Calculated properties

Within DFT-HSE06, Ba6MoWO12 [R-3] is found to have a computed lowest direct band-gap energy E$_{dir}$ of 4.032 eV.

Within HSE06+D3(BJ), C$_{14}$H$_{10}$ [P2$_1$, monoclinic] (under 1 GPa) is found to have a computed lowest direct band-gap energy E$_{dir}$ of 3.525 eV.

Pb$_4$SSe$_2$Te [P$\bar{4}$m2, tetragonal] was studied in ωB97X, where its computed lowest direct band-gap energy E$_{dir}$ equals 4.564 eV.

Mg4CdHgS6 [P2/m] was studied in SCAN0, where its computed lowest direct band-gap energy E$_{dir}$ equals 2.973 eV.